DFT results

In the lab, Cu (Fm-3m) shows a mean surface energy of 1.72 J/m² (polycrystal). We ran PBEsol on a (110)-oriented surface of Cu (copper) (t_film = 3.8 Å) and found that its E_surf is 1.89 J/m².
When an AlInB₂Sb₄(010) slab (Cm) (t_film = 6.1 Å) is calculated with PBE+D3(BJ) (remark: doubtful: it includes the strain energy of another functional's geometry), the E_surf is 0.47 J/m².